DFT results

Q: What does HISS give for Zr2Nb2B3 (C2/m)?
A: The volume is 15 Å³/atom.

Q: What does rSCAN give for WC-type ruthenium monoboride (at 4.5 GPa)?
A: The volume is 10 Å³/atom.

Task: estimate the r2SCAN meta-GGA result for AgHg2InSe2S2 (Cm).
Answer: density 6.500 g/cm³, mean distance to the nearest neighbour 2.544 Å, lattice constant a 11.86 Å, lattice constant b 8.526 Å, lattice constant c 8.552 Å and β of the conventional cell 90.41 °

Q: What does DFT (PBEsol) give for lead zinc tungstate (I4/m)?
A: The volume is 13 Å³/atom.

Task: estimate the r2SCAN meta-GGA result for Pt2Ni3Al5 (C2/m) (-1.5% biaxial strain in the (001) plane) (remark: doubtful).
Answer: longest distance from Ni to its first shell of neighbours 2.964 Å

Task: estimate the r2SCAN meta-GGA result for Sr2CaSe3 (Cmcm).
Answer: hole mass (harmonic mean over directions) 0.403 m_e

Task: estimate the TM result for Ni3PdPt4Pb4 (I4mm) (+3% biaxial strain parallel to (100)).
Answer: density of states within about 0.4 eV of the Fermi level 0.797 states/eV per atom

Task: estimate the PET-OMat-S (machine-learned potential) result for Ta4TiC5 (R-3m).
Answer: formation energy -0.7 eV/atom

Task: estimate the vdW-DF result for Y3B (R-3m) (constrained to the Y3C lattice).
Answer: density of states within about 0.2 eV of the Fermi level 1.771 states/eV per atom and mean Fermi velocity 1.834 10⁵ m/s

Q: What does r2SCAN meta-GGA give for Zn2TiO4 (I4/mmm)?
A: The formation energy is -2.0 eV/atom.
In the lab, Zn2TiO4 (Fd-3m) shows a formation enthalpy of -1650 kJ/mol (298 K).

Task: estimate the r2SCAN+D3(BJ) result for W3S2Se4 (P3m1).
Answer: hole mass (harmonic mean over directions) 0.844 m_e

Task: estimate the DFT (PBEsol) result for Sr2Sn3O8 (C2/m).
Answer: volume 15 Å³/atom

Task: estimate the DFT-LDA result for a sheet of InSiTe3.
Answer: theoretical band gap 0.8 eV

Task: estimate the DFT-LDA result for AuInS2 (P42/m) (remark: doubtful: it relaxed to a cell whose proportions differ from the given one's by over 8%).
Answer: electron effective mass 0.73 m_e

Task: estimate the HLE16 result for CdZnPbO4 (P2/m).
Answer: electron effective mass 0.20 m_e

Task: estimate the DFT (PBEsol) result for Ir3RuSe8 (R-3).
Answer: theoretical band gap 0.0 eV